Computed values

According to r2SCAN, a (110) slab of beta-V2O(PO4) (space group No. 141) (outermost layer half a plane of V2O4, subsurface OP, V2O4 and OP) has a moment within spheres of topmost atoms (V) of 1.80 μB.

At the r2SCAN level, a (111)-oriented Ru2FeAl surface (space group No. 225) (outermost layer half a plane of Al, subsurface Ru) shows a moment within spheres of topmost atoms (Fe) of 3.18 μB.